Crystal, Symmetry, System, Functional, Remark, Average carrier speed at the Fermi level [×10⁵ m/s]
rhombohedral La3Pd4, "R-3, No. 148", r2SCAN-relaxed structure, HSE06, -, 3.81
cubic ScNi2In, "Fm-3m, No. 225", r2SCAN-relaxed structure, LAK, -, 5.23
hexagonal YNi3Ga2, "P6/mmm, No. 191", r2SCAN-relaxed structure, HSE06, -, 6.37
tetragonal RhHg2, "P4/mmm, No. 123", r2SCAN-relaxed structure, LAK, -, 8.89
Zr2Sb, I4/mmm, r2SCAN structure, HSE06, -, 5.58
cubic Ta3Ni2Si, "Fd-3m, No. 227", r2SCAN-relaxed structure, LAK, -, 1.49
tetragonal CsCu4Se3, "P4/mmm, No. 123", r2SCAN-relaxed structure, LAK, -, 2.94
α-Ti, "P63/mmc, No. 194", r2SCAN-relaxed structure, LAK, the lattice has imaginary phonons at 295 K in one or more functionals, 3.86